r²SCAN+D3(BJ) run on 2H-TaS2 (P63/mmc), +1.5% uniaxial strain along [1-100] finished: average strain perpendicular to the loading direction = -0.309 %
DFT-r2SCAN run on BaAu₂Ga₂ (I4/mmm), +2.25% uniaxial strain along [001] finished: average strain perpendicular to the loading direction = -0.777 %
DFT-r2SCAN run on hexagonal close-packed Ru, +3% uniaxial strain along [0001] finished: average strain perpendicular to the loading direction = -0.582 %
DFT-r2SCAN run on chalcopyrite CdGeAs₂, +3% uniaxial strain along [110] finished: average strain perpendicular to the loading direction = -0.909 %